First-principles data

| Formula | Space group | System | Functional | Remark | Result |
|---|---|---|---|---|---|
| a Si dangling bond (backed by three C) near the interface of nitrided SiO2 on the polar faces of 4H-SiC | - | 0.7 Å into the 4H-SiC from interface 1, the Si face, (0001), of 4H-SiC against nitrided SiO2, total charge 0, reaction: Si-H + H′2 → Si-H′ + HH′ | RPBE | one path at one site in one model; the same calculation in HSE06 missed its lab check | energy of the initial state relative to the neutral passivated site alone and H2 in the gas 0.66 eV; energy of the transition state relative to the neutral passivated site alone and H2 in the gas 2.97 eV; energy of the final state relative to the neutral passivated site alone and H2 in the gas 0.66 eV |
| dizirconium silicide | #140 | ideal stoichiometry | r2SCAN + transition-state theory with r2SCAN vibrations | this method missed its lab check on diffusion in compounds; a lower path may exist | Arrhenius activation energy at 300 °C of the net-transport (not tracer) diffusivity of Si (in the basal plane) 5.33 eV; log10 of the net-transport (not tracer) diffusivity of Si in cm²/s at 100 °C (in the basal plane) -71.5; log10 of the net-transport (not tracer) diffusivity of Si in cm²/s at 300 °C (in the basal plane) -46.4; log10 of the net-transport (not tracer) diffusivity of Si in cm²/s at 400 °C (in the basal plane) -39.4; prefactor of the net-transport (not tracer) diffusivity of Si (in the basal plane) 3 cm²/s; activation volume of the net-transport (not tracer) diffusivity of Si (in the basal plane) 0.52 atomic volumes |
| single gas-phase pair of neutral Ba and Hg atoms | - | lowest state found, impact parameter b = 0, vs. Ecm | scalar-relativistic CCSD(T) | not checked against measurements | distance of closest approach (at 3000 eV) 0.578 Å |
| (110) surface of molybdenum carrying 0.9 F per nm² on the terrace | - | etch step *MoO2 + *F → MoO2F(g) (the Mo is an adatom, and takes F from the terrace), simulation cell with a 1.12 nm² cross-section parallel to the surface | r2SCAN+rVV10 | - | zero-point correction to the activation barrier -0.01 eV |
| anatase TiO2(001) with a terminal hydroxyl coverage of 4.7 OH/nm² | - | reaction O-TiCl3* + H2O → O-TiCl2(OH)* + HCl (co-reactant's ligand exchange; following O-H* + TiCl4 → O-TiCl3* + HCl; the grafted Ti is bonded to one O and one OH of the surface), cell cross-section 1.28 nm² parallel to the surface | transition-state theory on HSE06-D3(BJ)//r2SCAN+rVV10 | r2SCAN+rVV10 missed its lab check on barriers; a higher saddle may lie on the way; the barrier may be largely the molecule's release from another site | log10 of the rate constant of crossing the barrier in s⁻¹ (from the adsorbed state, 400 °C) 5.7 |
| gaseous RhCl3 | - | name: rhodium trichloride | ωB97M-V//ωB97X-D3(BJ) | a ground state's spin is unsure | Rh 4d share of the orbital emptied by vertical ionization 54 %; Cl 3p share of the orbital emptied by vertical ionization 45 %; root-mean-square radius of the orbital emptied by vertical ionization 1.7 Å |
| a free-standing (110) film of 8 cation layers cut from monoclinic (P21/c) HfO2 | - | with 3 × (O replaced by 2 F) on each face per 38 Å² cell | r2SCAN+rVV10 | not checked against measurements; the k-mesh can miss a band edge | electron affinity (from the bulk band edge, mean of both faces) 5.37 eV |
| the gas-phase dissociation MoO2(NH2)2⁻ → MoO2(NH2) + NH2⁻ | - | - | ωB97M-V//ωB97X-D3(BJ) | not checked against measurements | dissociation energy at 0 K 4.23 eV |